DFT results

compound & symmetry & case & functional & remark & result \\
\hline
Te2Se & P-3m1 & - & DFT-r2SCAN & doubtful & density of states within about 0.2 eV of the Fermi level 0.239 states/eV per atom \\
intermetallic Ti6ZnSn & P4/mmm & biaxial ε∥ = -1.5%, (001) plane & DFT-r2SCAN & - & volume 17 Å³/atom \\
Au7Cu & Fmmm & - & vdW-DF2 & - & density of states within about 0.2 eV of the Fermi level 0.306 states/eV per atom \\
Rh5Ni3 & I-4m2 & - & HSEsol & - & density of states within about 0.2 eV of the Fermi level 0.613 states/eV per atom; spin polarisation near the Fermi level -14.59 %; largest spin moment on one atom 1.117 μB \\
magnesium chloride (MgCl2) & - & two-dimensional (2D) nanosheet, biaxially strained in plane by -0.5% & DFT (LDA) & - & mean electron effective mass 0.38 m_e \\
MgHg5S2Te4 & P3m1 & -1.2% biaxial strain in the (0001) plane & DFT-r2SCAN & - & volume 32 Å³/atom \\
Ag2MgSiO4 & I-4 & at 2 GPa & SCAN & doubtful & hole mass (harmonic mean over directions) 2.375 m_e \\
niobium ruthenium oxide (NbRu3O8) & C2/m & - & DFT-r2SCAN & - & lattice constant a 9.212 Å; lattice constant b 6.119 Å; lattice constant c 4.618 Å; density 6.687 g/cm³; mean distance to the nearest neighbour 1.967 Å; β of the conventional cell 90.94 ° \\
intermetallic Mn2NiPd & P4/nmm & - & DFT (LDA) & not the ground state; doubtful: it relaxed to a cell whose proportions differ from the given one's by over 8% & density of states within about 0.2 eV of the Fermi level 1.467 states/eV per atom; spin polarisation near the Fermi level 16.37 %; largest spin moment on one atom 0.914 μB; magnetocrystalline anisotropy (positive for an easy axis) 0.014 meV/atom; magnetocrystalline anisotropy per volume (positive for an easy axis) 0.200 MJ/m³; orbital moment of the most magnetic element 0.008 μB \\
Mg3Pb3Se5Te & P3m1 & lattice fixed to that of Mg3Hg3Se5Te & DFT-HSE06 & - & calculated smallest direct gap 1.481 eV \\
yttrium indium selenide (Y7In2Se3) & C2/m & biaxial ε∥ = +3%, (001) plane & DFT (LDA) & doubtful: the average over energy may be far from the value at the Fermi level itself, and can even change the other way & density of states within about 0.4 eV of the Fermi level 0.883 states/eV per atom \\
intermetallic NpGa3 & P4/mmm & +2.25% [110] uniaxial strain, lateral dimensions fixed & DFT-r2SCAN & not the ground state & net magnetic moment 0.0 μB/atom \\